excess oxygen atom in a-W$_{4}$N, single supercell, highest TS on the easiest percolation path, d(W) = 1.91, 1.99, 2.04 Å, w/o ZPE / PBEsol on rescaled r²SCAN geometries (remark: not checked against measurements; for H in metallic glasses such barriers are mostly above the measured ones; a learned potential made the glass) / per-atom activation energy of the permeation coefficient with spin-triplet O$_{2}$ gas as the reference: -0.53 eV / E$_{a}$,diff: 2.40 eV
excess carbon atom in a-WSi$_{2}$, in one cell, at the highest saddle of the easiest endless path, with nearby atoms Si 1.84, W 1.97, W 2.18, W 2.45 Å away, without zero-point energy / PBEsol on rescaled r²SCAN geometries (remark: not checked against measurements; a cell of the glass isn't fully settled; for H in metallic glasses such barriers are mostly above the measured ones; a learned potential made the glass) / activation energy of permeation (per atom, from diamond): 2.49 eV / E$_{a}$,diff: 2.41 eV
excess nitrogen atom in a-WN, in one cell, at the highest saddle of the easiest endless path, with nearby atoms W 1.95, W 2.01, W 2.08, N 2.16, W 2.26 Å away, without zero-point energy / r2SCAN (remark: not checked against measurements; a saddle's energy may be too low, if the glass itself settled; one hop may have a higher saddle; exchange with the host's own atoms wasn't searched, and may be easier; for H in metallic glasses such barriers are mostly above the measured ones; a learned potential made the glass) / permeation activation energy E$_{P}$ per atom with respect to N$_{2}$ gas: 2.29 eV / E$_{a}$,diff: 2.84 eV
excess oxygen atom in a-Ta$_{75}$Si$_{25}$, averaged over cells, excluding ZPE / PBEsol on rescaled r²SCAN geometries (remark: not checked against measurements; for H in metallic glasses such barriers are mostly above the measured ones; a learned potential made the glass) / per-atom activation energy of the permeation coefficient with spin-triplet O$_{2}$ gas as the reference: -2.07 eV
excess boron atom in a-MoN, in one cell, at the highest saddle of the easiest endless path, with nearby atoms N 1.97, Mo 2.02, Mo 2.04, Mo 2.25, Mo 2.25, Mo 2.55 Å away, without zero-point energy / r2SCAN (remark: not checked against measurements; for H in metallic glasses such barriers are mostly above the measured ones; a learned potential made the glass) / activation energy of permeation (per atom, from α-rhombohedral B): 2.33 eV / E$_{a}$,diff: 3.24 eV
excess fluorine atom in a-WSi$_{2}$, in one cell, at the highest saddle of the easiest endless path, with nearby atoms Si 1.70, W 2.15, Si 2.49 Å away, without zero-point energy / r2SCAN (remark: not checked against measurements; an unconverged hop may be higher; for H in metallic glasses such barriers are mostly above the measured ones; a learned potential made the glass) / permeation activation energy E$_{P}$ per atom with respect to F$_{2}$ gas: -0.31 eV
excess oxygen atom in a-Ru$_{50}$Ta$_{50}$, single supercell, highest TS on the easiest percolation path, d(Ta) = 2.00, 2.00, 2.02 Å, w/o ZPE / RPBE on rescaled r²SCAN geometries (remark: not checked against measurements; for H in metallic glasses such barriers are mostly above the measured ones; a learned potential made the glass) / per-atom activation energy of the permeation coefficient with spin-triplet O$_{2}$ gas as the reference: -1.39 eV / E$_{a}$,diff: 1.34 eV
an extra F atom in amorphous MoN, in one cell, at the highest saddle of the easiest endless path, with nearby atoms Mo 2.07, Mo 2.13, N 2.26, N 2.30, N 2.35, Mo 2.40, Mo 2.56 Å away, without zero-point energy / r2SCAN (remark: not checked against measurements; for H in metallic glasses such barriers are mostly above the measured ones; a learned potential made the glass) / permeation activation energy E$_{P}$ per atom with respect to F$_{2}$ gas: -0.79 eV
excess oxygen atom in a-Ta$_{50}$C$_{25}$N$_{25}$, single supercell, highest TS on the easiest percolation path, d(Ta) = 1.94, 2.16, 2.17 Å, w/o ZPE / RPBE on rescaled r²SCAN geometries (remark: not checked against measurements; for H in metallic glasses such barriers are mostly above the measured ones; a learned potential made the glass) / per-atom activation energy of the permeation coefficient with spin-triplet O$_{2}$ gas as the reference: -1.23 eV
an extra O atom in amorphous W2N, mean over cells, without zero-point energy / RPBE on rescaled r²SCAN geometries (remark: not checked against measurements; a cell of the glass isn't fully settled; one hop may have a higher saddle; for H in metallic glasses such barriers are mostly above the measured ones; a learned potential made the glass) / per-atom activation energy of the permeation coefficient with spin-triplet O$_{2}$ gas as the reference: -0.03 eV / E$_{a}$,diff: 2.39 eV
an extra C atom in amorphous Ta2N, in one cell, at the highest saddle of the easiest endless path, with nearby atoms Ta 2.00, Ta 2.03, Ta 2.18, Ta 2.42 Å away, without zero-point energy / RPBE on rescaled r²SCAN geometries (remark: not checked against measurements; an unconverged hop may be higher; for H in metallic glasses such barriers are mostly above the measured ones; a learned potential made the glass) / activation energy of permeation (per atom, from diamond): 1.78 eV / E$_{a}$,diff: 2.76 eV
excess fluorine atom in a-Ta$_{4}$N$_{5}$, averaged over cells, excluding ZPE / r2SCAN (remark: not checked against measurements; an unconverged hop may be higher; for H in metallic glasses such barriers are mostly above the measured ones; a learned potential made the glass) / permeation activation energy E$_{P}$ per atom with respect to F$_{2}$ gas: -1.36 eV
excess fluorine atom in a-TiSi, in one cell, at the highest saddle of the easiest endless path, with nearby atoms Ti 1.97, Si 2.22, Ti 2.33 Å away, without zero-point energy / r2SCAN (remark: not checked against measurements; a saddle's energy may be too low, if the glass itself settled; for H in metallic glasses such barriers are mostly above the measured ones; a learned potential made the glass) / permeation activation energy E$_{P}$ per atom with respect to F$_{2}$ gas: -1.59 eV / E$_{a}$,diff: 1.80 eV
an extra C atom in amorphous Ta4N5, in one cell, at the highest saddle of the easiest endless path, with nearby atoms N 1.45, Ta 2.09, Ta 2.22, Ta 2.25, Ta 2.33 Å away, without zero-point energy / RPBE on rescaled r²SCAN geometries (remark: not checked against measurements; for H in metallic glasses such barriers are mostly above the measured ones; a learned potential made the glass) / activation energy of permeation (per atom, from diamond): 3.51 eV / E$_{a}$,diff: 3.66 eV
an extra F atom in amorphous Ti35Si22N43, mean over cells, without zero-point energy / PBEsol on rescaled r²SCAN geometries (remark: not checked against measurements; for H in metallic glasses such barriers are mostly above the measured ones; a learned potential made the glass) / permeation activation energy E$_{P}$ per atom with respect to F$_{2}$ gas: -1.67 eV
an extra H atom in amorphous Ti60Ni40, in one cell, at the highest saddle of the easiest endless path, with nearby atoms Ni 1.62, Ti 1.91, Ti 1.95, Ti 2.05 Å away, without zero-point energy / r2SCAN (remark: this method missed its lab check on diffusion barriers; for H in metallic glasses such barriers are mostly above the measured ones; a learned potential made the glass) / permeation activation energy E$_{P}$ per atom with respect to H$_{2}$ gas: -0.23 eV / E$_{a}$,diff: 0.60 eV